Simulation summary

r2SCAN+rVV10 run on orthorhombic rubidium lead bromide (RbPbBr3) [Pnma, orthorhombic] finished: cell volume per atom = 34.6 Å³/atom
r2SCAN+rVV10 run on Bi2Cu2ScO4S2 [I4/mmm] finished: cell volume per atom = 15.0 Å³/atom
DFT (r2SCAN) run on orthorhombic manganese scandium indium sulfide (MnScInS3) [Cmcm, orthorhombic] finished: cell volume per atom = 22.1 Å³/atom
DFT (r2SCAN) run on rhombohedral Ca4PdAgAu2 intermetallic [R-3m, rhombohedral] finished: cell volume per atom = 23.3 Å³/atom
r2SCAN+U run on Tl2HgUBr6 [P1] finished: cell volume per atom = 41.7 Å³/atom
DFT (r2SCAN) run on Sr4MgIn3 [R-3m] finished: cell volume per atom = 34.0 Å³/atom
DFT (r2SCAN) run on tetragonal lanthanum rhodium platinum antimonide (LaRhPtSb2) [P4/nmm, tetragonal] finished: cell volume per atom = 22.5 Å³/atom
DFT (r2SCAN) run on tetragonal MgPdGa5 intermetallic [P4/mmm, tetragonal] finished: cell volume per atom = 17.6 Å³/atom
DFT (r2SCAN) run on triclinic Ni8Pt6Ga intermetallic [P-1, triclinic] finished: cell volume per atom = 12.8 Å³/atom
DFT (r2SCAN) run on monoclinic sodium gallium rhodium oxide (Na3Ga2RhO6) [C2/m, monoclinic] finished: cell volume per atom = 10.4 Å³/atom
DFT (r2SCAN) run on EuHf2N3 [P-3m1] finished: cell volume per atom = 13.0 Å³/atom
DFT (r2SCAN) run on orthorhombic lanthanum gold silicide (La2Au3Si) [Pmm2, orthorhombic] finished: cell volume per atom = 23.9 Å³/atom